Compound & Theory & Remark & E(substitutional Cl) − E(most stable Cl state there) [eV] & Relative stability of the Cl_Mo–V_Mo pair (energy above the most stable Cl state there) [eV] & Relative energy of the Cl interstitial or interstitialcy, referenced to the most stable Cl state there [eV] \\
\hline
chlorine diffusion along the [$\bar{1}$11]-tilt Σ13 (431) symmetric grain boundary in bcc Mo & PBEsol & the same calculation in r2SCAN missed its lab check & 0.16 & 0.52 & 0.00 \\